Compound  Case  Method  Unit-cell angle β [degrees]  Volume/cation [Å³]  Half the trace of the in-plane stress tensor (tensile positive) [GPa]
O-deficient, Ca-doped monoclinic Hf₀.₅Zr₀.₅O₂ (P21/c), 3.12% of cation sites holding Ca and 1.56% of O sites empty for charge neutrality  lattice-matched to the polar phase's (001) plane under -1% biaxial strain, own minimum-energy orientation, cation disorder from a single Zr₁₆Hf₁₅CaO₆₃ SQS  r2SCAN+rVV10  98.3  34.18  -5.3